DFT results

Compound; Symmetry; Functional; ρ_calc [g/cc]; Energy above the lowest-energy combination of other phases [meV atom⁻¹]; Cohesive energy [eV/atom]
monoclinic Cs5Rb10Cu15SbO4(AsO4)9; Cm; r2SCAN; 4.43; 50; 4.01